With GGA-PBE, we obtain for monoclinic Al₃BAs₄ [Cm] a directional harmonic mean hole mass ⟨1/mh*⟩⁻¹ of 0.197 m_0.
With optB88-vdW, we obtain for Ga6P5As [Cm] a formation enthalpy of -0.40 eV per atom.
With PBEsol+D3(BJ), we obtain for a 2D sheet of Sb₂SSeI₂ (biaxial strain ε∥ = -3%) an ionization energy of 5.82 eV.
With GGA-PBEsol, we obtain for tetragonal In₂AgCuCl₈ [P4̄] (fixed Sc₂AgCuCl₈ cell) a calculated minimum direct energy gap of 1.253 eV.